PET-OMAD-S (machine-learned potential) run on BiMoN3 (bismuth molybdenum nitride) (No. 40) finished: G_Hill = 47.07 GPa, E_VRH = 121.0 GPa, Poisson's ratio (Hill) = 0.286, v_L (polycrystal) = 4.612 km/s, S-wave velocity of the polycrystalline material = 2.525 km/s, Debye temperature Θ_D from the average sound velocity = 335.4 K